First-principles data

* CaSO4 (calcium sulfate) (space group I41/a, #88): r²SCAN mean Bader basin volume (Ca) 11.8 Å³, mean Bader basin volume (S) 3.2 Å³, mean Bader basin volume (O) 13.3 Å³
* Mo2SBr2 (space group Cmcm, #63): r²SCAN+rVV10 hole mass (along c) 0.26 m_e, hole mass (along b) 1.5 m_e